DFT results

The reaction HfCl4 → HfCl3* + Cl* at a full inhibitor layer of 3-hexyne (bound by hexyne → C6H9* + ½ H2; 3.4 per nm²) on clean W(110) (1.48 nm² cell) was studied in r²SCAN+rVV10, where its Bader charge of the reacting W atom at the transition state equals 0.47 e, its Bader charge of the reacting Hf atom at the transition state equals 2.33 e and its Bader charge of the reacting Cl atom at the transition state equals -0.66 e.